DFT results

Within vdW-DF-cx, PbSb<sub>2</sub>Te<sub>4</sub> (space group R-3m, #166) is found to have a magnetic moment per atom of 0.0 μB/atom.
Within r²SCAN, BeSiAsP (space group Cc) is found to have a κ<sub>L</sub> along a at 300 K (BTE, r2SCAN) of 74.49 W m-1 K-1, a BTE-calculated b-direction phonon thermal conductivity κ<sub>ph</sub> at 300 K in r2SCAN of 74.81 W m-1 K-1, a κ<sub>L</sub>,c(300 K) from DFT (r2SCAN) + phonon BTE of 79.99 W m-1 K-1, a κ-weighted median phonon MFP (r2SCAN, BTE, 300 K) of 561.2 nm, a mean κ<sub>lat</sub> at 300 K with no phonon–isotope scattering (r2SCAN phonon BTE) of 76.70 W m-1 K-1 and a four-phonon scattering rate of heat-carrying phonons normalized to their total rate at 300 K (Boltzmann equation, r2SCAN functional) of 5.3 %.
Y2MgGa2 (space group P4/mbm) was studied in GGA-PBEsol, where its crystallographic density D<sub>x</sub> equals 5.02 g/cm³, its energy relative to the most stable decomposition products equals 6 meV/atom and its electronic DOS g(E<sub>F</sub>) equals 0.67 per eV per atom.
Within DD-r²SCANH with spin-orbit coupling, PbAs<sub>2</sub>O<sub>6</sub> (space group P-31m, #162) is found to have a calculated band gap E<sub>g</sub> of 4.6 eV.
the lithium gallium oxide LiGaO<sub>2</sub> (space group Pna2<sub>1</sub>, #33) was studied in r²SCAN, of the electrons alone, at long wavelengths, where its double refraction equals 0.032 and its index of refraction (n) equals 1.763. Measurements on it find a refractive index of 1.7653 (single crystal, at 580 nm, greatest principal value).
Within r²SCAN, the (321) surface of sodalite-type Cd<sub>4</sub>Al<sub>6</sub>O<sub>12</sub>Te (remark: may be polar) is found to have a γ<sub>surf</sub> of 1.4 J/m².
The (201) surface of scandium magnesium silicide Sc<sub>2</sub>MgSi<sub>2</sub> (space group P4/mbm, #127) was studied in r²SCAN, where its γ<sub>surf</sub> equals 1.4 J/m².
Within r²SCAN, Cr<sub>2</sub>SiO<sub>4</sub> (space group Fddd, #70) is found to have a shear modulus μ of 69 GPa and a Young's modulus E of 173 GPa.
The (110) surface of NbV2B4 (space group Immm) was studied in r²SCAN, where its vacuum work function equals 4.5 eV.
Within r²SCAN+U with independent particles and r²SCAN+U's gap, the strontium vanadium oxide SrV<sub>3</sub>O<sub>7</sub> (space group Pmmn, #59) (gap: own, wavelength: 589, thickness: 500) is found to have a polarization anisotropy of the absorption onset of 0.51 eV, an absorption coefficient at 589 nm of 0.00 per μm, a maximum theoretical power conversion efficiency (PCE) of a solar absorber layer 500 nm thick of 14.3 % and an ε<sub>∞</sub> (IPA) of 4.27.
Within r²SCAN, the (111) surface of scandium platinum germanide Sc<sub>4</sub>PtGe<sub>3</sub> (space group Pmm2, #25) is found to have a γ<sub>surf</sub> of 1.1 J/m².
Within r²SCAN, Zn<sub>2</sub>GaO<sub>2</sub>N (space group P6<sub>3</sub>mc, #186) is found to have a magnetic moment per atom of 0.0 μB/atom.
the neodymium platinum germanide NdPtGe (space group I4<sub>1</sub>md, #109) was studied in r²SCAN, where its bulk modulus K equals 116 GPa.
Within HSE06, ordered In<sub>0.2</sub>Al<sub>0.8</sub>Sb (space group Imm2, #44) is found to have a calculated band gap E<sub>g</sub> of 1.6 eV.
Zr5Si4 (space group P41212) was studied in r²SCAN, where its bandwidth of hyperbolic dispersion equals 0.00 eV, its C* value in CIELAB colour space equals 4, its lightness index L* equals 75, its a* (CIE 1976 L*a*b*) equals -2, its yellowness (b*) equals 3 and its smallest principal value of ħω_p equals 1.56 eV.
the titanium tungsten boride TiWB<sub>2</sub> (space group Amm2, #38) was studied in r²SCAN, where its crystallographic density D<sub>x</sub> equals 10.27 g/cm³, its energy relative to the most stable decomposition products equals 11 meV/atom, its atomisation energy per atom equals 7.08 eV atom⁻¹ and its electronic DOS g(E<sub>F</sub>) equals 0.18 per eV per atom.